Compound & System & Functional & Remark & Result \\
\hline
the reaction HCO* → CH* + O* on Mo(111) & - & rev-vdW-DF2 & not checked against measurements & reaction energy (each species adsorbed separately) -1.52 eV \\
bare ruthenium(0001) & reaction Ru(EtCp)(dmpd) → C14H19Ru* + H* (by C-H scission; Ru(EtCp)(dmpd) = (2,4-dimethylpentadienyl)(ethylcyclopentadienyl)ruthenium) at a full inhibitor layer of bis(dimethylamino)dimethylsilane (bound by SiMe2(NMe2)2 → SiC6H17N2* + ½ H2; 1.9 per nm²), slab cell with a surface area of 1.57 nm² & r²SCAN+rVV10 & not checked against measurements; the inhibitors move aside, over an unknown barrier & reaction energy (from the separated reactants to the adsorbed products) -0.45 eV \\